DFT results

Compound & Case & Theory & Mean length of the C-Cu bonds to the surface [Å] & Mean length of the N-Cu bonds to the surface [Å] & Mean Bader charge of a molecule's largest adsorbed fragment [e] & Change in the cell's dipole moment from the uninhibited surface (positive if its positive end points outward) [e Å] \\
\hline
bare Cu(110) & full inhibitor layer of (dimethylamino)trimethylsilane (bound by SiMe3(NMe2) → SiC5H14N* + ½ H2), 1.08 nm² cell, 1.9 molecules per nm² & r2SCAN+rVV10 & 2.09 & 2.10 & -0.40 & 0.75 \\